First-principles data

Crystal; Symmetry; Functional; Imaginary refractive index k of the film at 193 nm; Film refractive index at 193 nm
CaIr2O6; P-31m; r²SCAN with the gap of HSE06, with independent particles; 0.48; 2.20